## C7H14F3O3STe2 [P-1]
r2SCAN+rVV10 results
⟨q_Bader⟩(C): 0.18 e
⟨q_Bader⟩(H): 0.03 e
⟨q_Bader⟩(O): -1.40 e
⟨q_Bader⟩(Te): 0.52 e
⟨q_Bader⟩(S): 3.50 e
⟨q_Bader⟩(F): -0.68 e

## C8H12Cd2O11 [P-1]
r2SCAN+rVV10 results
elastic shear modulus: 16.8 GPa
modulus of elasticity: 43.5 GPa
Poisson's ratio: 0.30
crystallographic density D_x: 2.85 g cm⁻³
bulk modulus: 30.4 GPa
universal anisotropic index: 2.3

## AuBa2Rh [P2_1/m]
DFT-r2SCAN results
imaginary part of the dielectric constant due to interband transitions at 0.5 eV: 29
imaginary part of the dielectric constant due to interband transitions at 0.75 eV: 23
imaginary part of the dielectric constant due to interband transitions at 1 eV: 24
imaginary part of the dielectric constant due to interband transitions at 1.25 eV: 23
imaginary part of the dielectric constant due to interband transitions at 1.5 eV: 22
imaginary part of the dielectric constant due to interband transitions at 2 eV: 17

## ScZn2Ge2 [Cmcm]
DFT-r2SCAN results
ρλ along the worst axis: 23.3 ×10⁻¹⁶ Ω m²

## As2NiY6 [P-62m]
DFT-r2SCAN results
volume per atom: 24.7 A^3/atom

## Au4InSb [P2/c]
DFT-r2SCAN results
mean Au Bader volume: 22.2 Å3
mean In Bader volume: 17.7 Å3
mean Sb Bader volume: 22.0 Å3

## In16Sn12Bi [Cm]
DFT-r2SCAN results
volume per atom: 28.7 A^3/atom

## zirconium(IV) pyrophosphate [Pnnm]
DFT-r2SCAN results
mean Zr Bader volume: 10.0 Å3
mean P Bader volume: 2.7 Å3
mean O Bader volume: 17.5 Å3

## Cl2IMnRb [P2_1/m]
r2SCAN+U+rVV10 results
m*_h (17° off [101]): 5.2 m₀
m_h* (∥ b): 7.3 m₀
m*_h (9° off [10−1]): 12 m₀

## Ga5In2 [C2/m]
DFT-r2SCAN results
crystallographic density D_x: 6.51 g cm⁻³

## NbVW14 [Cmmm]
DFT-r2SCAN results
volume per atom: 15.8 A^3/atom

## La2NiTiO6 [R-3]
r2SCAN+U results
energy above the convex hull: 7 meV/atom
crystallographic density D_x: 6.59 g cm⁻³